{"compound": "reaction Ru(CH2C(CH)CH2)(CO)3* → Ru(CO)3* + CH2C(CH)CH2* on Ru/Si-terminated CsCl-type RuSi(110)", "method": "RPBE//rev-vdW-DF2", "activation energy from the adsorbed reactant [eV]": 0.88}
{"compound": "the reaction Al(C2H5)Cl2* → AlCl2* + C2H5* on Al/Co-terminated CoAl(110)", "method": "optB88-vdW//rev-vdW-DF2", "remark": "the same calculation in rev-vdW-DF2 missed its lab check", "activation energy from the adsorbed reactant [eV]": 0.56, "energy of the activated complex relative to the reactant in the gas phase [eV]": -1.32}